Calculated properties

Calculations on the Sc-Al compound Sc3Al2 (P42/mnm, no. 136) with r2SCAN yield an electronic DOS at the Fermi energy of 0.70 per eV per atom.
With r²SCAN+rVV10, we obtain for rock-salt LaS (Fm-3m) an electronic DOS at the Fermi energy of 0.57 per eV per atom.
Calculations on the Ca-Ni-Pd compound Ca3Ni2Pd7 (R-3m, no. 166) with r2SCAN yield an electronic DOS at the Fermi energy of 0.53 per eV per atom.
Calculations on the yttrium iridium germanide Y4IrGe3 (Pmm2, no. 25) with r2SCAN yield an electronic DOS at the Fermi energy of 0.62 per eV per atom.
With r²SCAN+rVV10, we obtain for the tantalum ruthenium telluride Ta2RuTe4 (P-1, no. 2) an electronic DOS at the Fermi energy of 0.42 per eV per atom.
Calculations on Ca3Ag2Ge4 (C2/m) with r2SCAN yield an electronic DOS at the Fermi energy of 0.46 per eV per atom.
Calculations on the rubidium lithium silver fluoride Rb3Li2AgF9 (P-3m1, no. 164) with r2SCAN yield an electronic DOS at the Fermi energy of 0.43 per eV per atom.
Calculations on the manganese silicide Mn3Si4 (I4/mmm, no. 139) with r2SCAN yield an electronic DOS at the Fermi energy of 0.40 per eV per atom.